| crystal | space group | case | functional | remark | result |
|---|---|---|---|---|---|
| Rb2Pt3S4 | Fmmm | - | HSE | - | theoretical maximum bandgap in the neighbourhood of the Fermi energy 2.425 eV; theoretical HOMO-LUMO energy gap ΔE_HL 2.425 eV |
| Cs2Cu2Cd2SeS3 | Cm, No. 8 | - | GGA-PBEsol | - | average high-frequency dielectric constant 5.325; directionally averaged long-wavelength refractive index 2.308 |
| MgScNO | P4/mmm | - | r²SCAN | - | G_H 147.0 GPa; Hill-averaged Young's modulus 349.9 GPa; single-crystal elastic constant C11 393.0 GPa; single-crystal elastic constant C12 64.07 GPa; single-crystal elastic constant C13 105.5 GPa; single-crystal elastic constant C33 358.0 GPa |
| Ru5Pt3 | Cmm2, No. 35 | - | r²SCAN | - | lattice parameter a 5.474 Å; lattice constant b 8.743 Å; c 4.735 Å |
| 1T-tantalum disulphide | - | ruthenium-for-tantalum substitution (Ru_Ta), doped with 25% ruthenium | SCAN | - | density of states within about 0.4 eV of the Fermi energy 0.282 states/eV per atom |
| BaCd2 | Imma, No. 74 | strontium-for-barium substitution (Sr_Ba), 1 out of 8 | vdW-DF-cx | - | density of states within about 0.4 eV of the Fermi energy 0.752 states/eV per atom |
| IrGe4 | P3121, No. 152 | ruthenium-for-iridium substitution (Ru_Ir), 1 out of 6 | MS0 | - | density of states within about 0.4 eV of the Fermi energy 0.249 states/eV per atom |
| Ag2HgGeS3Se | Cm, No. 8 | - | DFT-LDA | - | theoretical energy band gap 0.00 eV |
| Ti5Cr3N8 | P4mm, No. 99 | carbon-for-nitrogen substitution (C_N) (site 7 of 8), doped with 6.25% carbon | GGA-PBEsol | - | density of states within about 0.4 eV of the Fermi energy 0.510 states/eV per atom; spin polarization P close to the Fermi level 14.96 %; net spin magnetisation per cell 11.94 μ_B; largest single-site spin moment (m_max) 1.971 μ_B |
| SnGe4Si | Pm, No. 6 | antimony-for-tin substitution (Sb_Sn) (next to 3 Ge and 1 Si), 1 out of 4 | HSE | doubtful: it includes the strain energy of another functional's geometry | ΔE_sub 0.67 eV |
| Ti3Pt4Bi4 | I-42m | - | SevenNet-0+D3(BJ) (machine-learned potential) | - | atomic volume 22.5 Å³ per atom |
| MgCu2-type CePt2 | - | - | OFR2 | - | density of states within about 0.4 eV of the Fermi energy 1.284 states/eV per atom; spin polarization P close to the Fermi level 53.73 %; largest single-site spin moment (m_max) 0.831 μ_B |
| (100) MnFeGe surface | Pnma, No. 62 | d_slab = 12.8 Å | HSE | - | theoretical energy band gap 0.00 eV |
| L12 NbRu3 | - | zinc-for-niobium substitution (Zn_Nb), 1 out of 8 | GGA-PBEsol | - | ΔE_sub 1.88 eV |
| (010) VCr surface | Cmmm, No. 65 | d_slab = 8.3 Å | r²SCAN | - | E_surf 2.95 J/m2 |
| Y5PtAu4 | P4/mmm, No. 123 | - | MACE-MPA-0 (machine-learned potential) | - | incompressibility 87 GPa |
| Cd3SnSe4 | P4/mmm, No. 123 | neutral tin-on-cadmium antisite defect (Sn_Cd) (site 2 of 2), 32-atom supercell | HSE12 | - | density of states within about 0.4 eV of the Fermi energy 0.086 states/eV per atom |
| SrPdNiGa5 | Imm2 | - | HSE | - | theoretical energy band gap 0.00 eV |
| K2Na2ThO4 | C2/m, No. 12 | - | r²SCAN+D3(BJ)-ATM | - | theoretical E_g (direct) 2.454 eV |
| Ba3ScBi2O9 | P-3m1, No. 164 | neutral barium vacancy (V_Ba) (site 2 of 2), 30-atom supercell | MS-PBEl | - | density of states within about 0.4 eV of the Fermi energy 0.154 states/eV per atom |
| CsIF6 | R-3 | Cl substituting for F, 1 in 18 | GGA-PBEsol | - | mean nearest-neighbor distance d_NN of the dopant site 2.671 Å; volume change per atom 4.311 % |
| CaLa3In12 | P4/mmm | neutral In vacancy (site 1 of 5), 32-atom cell | r²SCAN | - | density of states within about 0.4 eV of the Fermi energy 0.468 states/eV per atom |
| InAl5As5Sb | Cm, No. 8 | neutral antimony-on-arsenic antisite defect (Sb_As) (site 5 of 5), 36 atoms per supercell, pure elements as reference | revTPSS | doubtful: it includes the strain energy of another functional's geometry | formation energy E_f 0.77 eV |
| A15 Mo3Ir | - | lead-for-iridium substitution (Pb_Ir), doped with 6.25% lead | HSEsol | - | density of states within about 0.4 eV of the Fermi energy 0.855 states/eV per atom |
| diyttrium triselenide | C2/c, No. 15 | - | GGA-PBEsol | - | speed of sound (shear waves, polycrystal) 2.400 km s⁻¹; Θ_D (elastic) 262.2 K |
| Sc4Rh5In | P4/mmm, No. 123 | - | MACE-MPA-0 (machine-learned potential) | - | E_form -0.92 eV atom⁻¹ |
| Ti3Mo | Fm-3m | - | AM05 | doubtful | E_form 0.01 eV atom⁻¹ |
| (10-10) In2AlPAs2 surface | P-3m1, No. 164 | d_slab = 13.4 Å | HSE | doubtful: it includes the strain energy of another functional's geometry | E_surf 0.41 J/m2 |
| BaAgF6 | R-3m, No. 166 | - | BLYP | - | single-crystal elastic constant C33 112.6 GPa; single-crystal elastic constant C44 10.82 GPa; VRH Poisson's ratio 0.378; aggregate compressional wave velocity V_P 3.726 km s⁻¹; speed of sound (shear waves, polycrystal) 1.651 km s⁻¹; Θ_D (elastic) 219.7 K |
| (001) Ag4Cu surface | C2/c, No. 15 | d_slab = 9.2 Å | HSE | - | density of states within about 0.2 eV of the Fermi energy 0.269 states/eV per atom |
| Ta3Al2C | P4132 | Cl substituting for C, 1 in 4 | N12 | - | theoretical HOMO-LUMO energy gap ΔE_HL 0.000 eV |
| CaZn2P2 | P-3m1, No. 164 | tellurium-for-phosphorus substitution (Te_P), 1 out of 12 | DFT-LDA | - | theoretical maximum bandgap in the neighbourhood of the Fermi energy 0.690 eV; theoretical HOMO-LUMO energy gap ΔE_HL 0.000 eV |